With PBEsol, we obtain for the $\mathrm{Se_{Zn}}$ defect (site 3 of 3) in tetragonal Zn$_{3}$P$_{2}$ (site fraction 1/24) a substitution energy E$_{sub}$ of 1.17 eV.
With HISS, we obtain for the SrCaNI(11-20) surface (R-3m) (5.8 Å thin film) a conduction band minimum below the vacuum level of 2.12 eV.
With r2SCAN+D3(BJ), we obtain for the $\mathrm{Te_{Sb}}$ defect (site 2 of 4) in ordered InP$_{0.125}$As$_{0.375}$Sb$_{0.5}$ (Cm) (site fraction 1/12) (remark: doubtful: it includes the strain energy of another functional's geometry) a substitution energy E$_{sub}$ of -0.09 eV.
Calculations on Fe3Ge2 (R-3m) with MACE-MPA-0 (machine-learned potential) yield an isotropic shear modulus μ (Hill approximation) of 60.57 GPa, a Young's modulus (Voigt–Reuss–Hill average) of 153.2 GPa, an elastic tensor component C$_{11}$ of 227.9 GPa, an elastic tensor component C$_{12}$ of 105.2 GPa, an elastic tensor component C$_{13}$ of 36.73 GPa and an elastic tensor component C$_{33}$ of 186.7 GPa.
Calculations on the CsAlSe$_{2}$(110) surface (Ama2) (11.0 Å thin film) with r2SCAN (remark: doubtful: the cells may differ in a second way, such as a distortion that only some of them made, so their differences needn't come from the stated change) yield an ionization potential (IP) of 5.28 eV.
Calculations on a (001) slab of Y$_{2}$NiSi$_{2}$ (~9 Å thick, indexed on the ordered crystal's axes, outermost Y replaced by Lu) with MS0 yield a calculated band gap of 0.00 eV.
With r2SCAN, we obtain for ZrWC$_{2}$ (P3) a near-Fermi-level density of states (DOS, window half-width ≈ 0.4 eV) of 0.397 states/eV per atom.
With HSE06, we obtain for ZnAs$_{2}$ (Pna2$_{1}$) an orientationally averaged effective hole mass (harmonic average) of 0.478 m_0 and a median photon energy of the optical transitions of 4.517 eV. Experimentally, ZnAs2 (monoclinic, P21/c) has a hole mass of 2.45 m_e.
With r2SCAN+rVV10, we obtain for Ni substituting for In (site 1 of 2) in bixbyite In2O3 (Ia-3) (1 in 16) a total spin magnetic moment of the cell of 3 Bohr magnetons and a maximum site-projected spin moment of 2.060 Bohr magnetons.
With HSE06, we obtain for the $\mathrm{Mn_{Li}}$ defect (site 2 of 2) in Cs$_{2}$Li$_{3}$GaO$_{4}$ (Ibam) (site fraction 1/12) a calculated E$_{gap}$ (HOMO-LUMO) of 0.203 eV, a total spin magnetic moment of the cell of 4 Bohr magnetons and a maximum site-projected spin moment of 4.097 Bohr magnetons.
Calculations on the FrCrSe$_{2}$(11-20) surface (R3m) (5.8 Å thin film) with r2SCAN yield an E$_{surf}$ of 0.36 J/m^2.
Calculations on ordered Hf$_{0.5}$Zr$_{0.5}$NbSe$_{3}$Te (Pm) with PBEsol yield a near-Fermi-level density of states (DOS, window half-width ≈ 0.4 eV) of 0.509 states/eV per atom.
With HSE06, we obtain for the Zr$_{4}$InGeN$_{2}$(11-20) surface (P-6m2) (6.5 Å thin film) a calculated band gap of 0.00 eV.
Calculations on the RhAg$_{3}$Zn$_{4}$(110) surface (P4/mmm) (10.8 Å thin film) with HSE06 yield an electron work function of 4.48 eV.
With r2SCAN, we obtain for the Pt$_{2}$In$_{3}$(0001) surface (P-3m1) (5.5 Å thin film) an average distance from each atom to its closest neighbor of 2.773 Å, a separation of the film's two opposite outermost atomic planes of 3.743 Å and a smallest interatomic separation of 2.754 Å.
Calculations on the KLiCrO$_{4}$(100) surface (I-4) (13.8 Å thin film) with r2SCAN yield a conduction band minimum below the vacuum level of 3.65 eV.
Calculations on the LaNi$_{2}$Ga(10-10) surface (P6$_{3}$/mmc) (14.4 Å thin film) with PBEsol yield a near-Fermi-level density of states (DOS, window half-width ≈ 0.2 eV) of 0.717 states/eV per atom.
Calculations on the GaBP$_{2}$(11-20) surface (P3m1) (5.2 Å thin film) with HSE06 yield a calculated band gap of 0.73 eV.
With r2SCAN, we obtain for the Co$_{3}$Pt$_{5}$(110) surface (P4/mmm) (7.6 Å thin film) a near-Fermi-level density of states (DOS, window half-width ≈ 0.2 eV) of 0.908 states/eV per atom, a spin polarization near the Fermi level of -46.74 % and a maximum site-projected spin moment of 2.264 Bohr magnetons.
Calculations on MnBiS2Cl (Pnma) with r2SCAN (remark: not the ground state) yield a calculated largest energy gap near the Fermi level of 1.504 eV and a calculated E$_{gap}$ (HOMO-LUMO) of 1.504 eV.
With LDA, we obtain for the Mg$_{5}$IrPd$_{4}$(101) surface (P4/mmm) (9.3 Å thin film) a calculated band gap of 0.00 eV.
With r2SCAN, we obtain for Rb2KNbO4 (I-42m) an a-axis length of 5.698 Å and a c lattice constant of 11.56 Å.
Calculations on the ordered CaCuAs$_{0.5}$Sb$_{0.5}$(11-20) surface (P-6m2) (6.4 Å thin film) with HSEsol (remark: doubtful: this k-mesh is coarse for a metal) yield an ionization potential (IP) of 4.56 eV.
With r2SCAN, we obtain for Pb substituting for In (next to 2 Ca, 8 In and 2 Rh) in CaRhIn4 (Pmma) (1 in 16) a near-Fermi-level density of states (DOS, window half-width ≈ 0.4 eV) of 0.239 states/eV per atom.